First-principles data

- bare β-Si3N4 (0001) surface, N atom (bonded to C and W, and to Si of the surface) of intact adsorbed W(NtBu)2(NMe2)2, coverage = 0.67/nm2: r2SCAN on r2SCAN+rVV10 geometries (remark: the surface is metastable, as it has a lower form; partly dissociated, with a bond stretched by over 18%) Bader charge on N in the ground state -1.51 e
- α-cristobalite SiO2(101) surface with 4.9 single silanol groups per nm², N atom (in C4H12NO3Si; bonded to 2 C and Si; accepting an H bond from O) of the adsorbed product of the step O-SiMe2(NMe2)* + O3 → O-SiMe(NMe2)(OOOMe)* (earlier: SiMe2(NMe2)2 binds at O-H and loses NMe2 as HNMe2), coverage = 0.61/nm2: r2SCAN on r2SCAN+rVV10 geometries (remark: the product may have lower forms) Bader charge on N in the ground state -1.51 e, q_Bader(N) with the core hole (hole charge included) -1.32 e, increase in the adsorbate's Bader electron population with the core hole (an overestimate of the charge transfer) 0.13
- 2H-AlN, defect pair of an yttrium atom occupying an aluminum lattice site and a zirconium atom occupying an aluminum lattice site (Y_Al–Zr_Al), q = +1: r²SCAN Bader charge on a single N atom at 1.3 Å from the defect centre -2.06 e, Bader charge on a single N atom at 2.0 Å from the defect centre -2.20 e, avg. Bader charge (2 N sites, 2.7 Å from defect center) -2.27 e, avg. Bader charge (2 N sites, 3.1 Å from defect center) -2.19 e, avg. Bader charge (2 N sites, 3.3 Å from defect center) -2.40 e, Bader charge on a single N atom at 3.6 Å from the defect centre -2.28 e
- bare monoclinic HfO2(-111), N atom (in C2H6N; bonded to 2 C, and to Hf of the surface) of the adsorbed product of the step ZrCp(NMe2)3 → Zr(C5H5)(NMe2)2* + NMe2*, coverage 0.76 per nm²: r2SCAN on r2SCAN+rVV10 geometries (remark: the product may have lower forms) Bader charge on N in the ground state -1.26 e, q_Bader(N) with the core hole (hole charge included) -1.20 e, increase in the adsorbate's Bader electron population with the core hole (an overestimate of the charge transfer) 0.26